Calculated properties

TaRuIrCo [Pmmm, No. 47] (-0.8% uniaxial strain along [100]) was studied in r²SCAN, where its electronic DOS in a window of about ±0.2 eV centered on the Fermi energy equals 0.817 states/eV per atom, its mean Fermi speed equals 3.942 10⁵ m/s, its E_strained − E_unstrained equals 0.663 meV per atom and its uniaxial stress (tension positive) equals -1.885 GPa. Within GW (G0W0 from PBE), PbTe [P6_3/mmc, No. 194] is found to have a calculated band gap Eg of 1.36 eV. When PbTe (phase not stated) is measured, the band gap is 0.31 eV (298 K, direct, at L point). Within PBEsol, Co3NiSi8 [Pm-3m] (at 12 GPa) is found to have an electronic DOS in a window of about ±0.4 eV centered on the Fermi energy of 0.273 states/eV per atom. SrGa2 [P6/mmm, No. 191] (+0.8% uniaxial strain along [1-100]) was studied in PBE, where its electronic DOS in a window of about ±0.2 eV centered on the Fermi energy equals 0.451 states/eV per atom and its mean Fermi speed equals 5.416 10⁵ m/s.